Calculations on V substituting for Ta in TaWS4 (Pmmn) (1 in 4) with vdW-DF-C09 yield a density of states within about 0.4 eV of the Fermi level of 0.485 states/eV per atom.
Calculations on $\mathrm{V_{Ta}}^{×}$ in WNb$_{2}$TaS$_{8}$ (P$\bar{6}$m2, #187) (periodic cell with 48 atoms) with MS0 yield a density of states within about 0.4 eV of the Fermi level of 0.486 states/eV per atom.